Calculated properties

Crystal  Symmetry  Case  Functional  Remark  Formation energy [eV per atom]
PbFeO2  P4/mmm  -  DFT (PBE)  -  -0.9
KNaSe  F-43m  -  PBE+D3(BJ)+SOC  -  -1.1
orthorhombic Ta3Ti2HfN6  Pmm2  -  DFT (r2SCAN)  doubtful: it includes the strain energy of another functional's geometry  -1.5
SrCuOS  Pm  -  DFT-LDA  -  -1.5
monoclinic RuHfSr2O6  C2/m  -  DFT (PBEsol)  -  -2.7
trigonal SnGeS3Se  P3m1  -  PET-MAD-S 1.6+D3(BJ) (machine-learned potential)  -  -0.4
monoclinic SnGe2SiO8  Pm  -  MACE-MPA-0 (machine-learned potential)  -  -2.0
rhombohedral CsKH6HfO6  R3  -  DFT (r2SCAN)  -  -1.8
Mo3TaSeTe7  -  2D slab  DFT (PBEsol)  doubtful: it includes the strain energy of another functional's geometry  -0.3
orthorhombic MoW2O9  Cmmm  -  DFT-LDA  doubtful: it includes the strain energy of another functional's geometry  -2.3
orthorhombic InAlSc3YAs6  Pmm2  -  DFT (PBEsol)  -  -0.9
TiNbRu2  P4/mmm  -  revTPSS  doubtful: it includes the strain energy of another functional's geometry  -0.5
trigonal Ga3InS4  P3m1  -  PBE+D3  doubtful: it includes the strain energy of another functional's geometry  -0.7
orthorhombic NiCoSi2  Pmm2  -  DFT (r2SCAN)  doubtful: it includes the strain energy of another functional's geometry  -0.4
tetragonal NiTiSi2  P4/mmm  -  WC  -  -0.6
β-Sc3LaB4O12  R32  -  DFT-LDA  doubtful: it includes the strain energy of another functional's geometry  -3.4
monoclinic HfCdO3  Cm  -  DFT (PBE)  -  -2.4
Ba3Mg2Hf3Sb10  Amm2  -  PET-MAD-S 1.6 (machine-learned potential)  -  -0.5
NaAsF4  Cmcm  -  DFT (PBEsol)  -  -2.3
monoclinic Al2GaP3  Cc  -  PET-OMat-S+D3(BJ) (machine-learned potential)  -  -0.5
orthorhombic AlGaAsSb  Pmm2  -  PET-OMat-S (machine-learned potential)  -  -0.2
monoclinic Bi5Sb3Se12  Pm  -  r2SCAN+D3(BJ)  -  -0.4
ZrV5CN5  P3m1  -  PET-MAD-S 1.6 (machine-learned potential)  -  -1.1
orthorhombic AlGaInP3  Imm2  -  DFT (PBEsol)  -  -0.4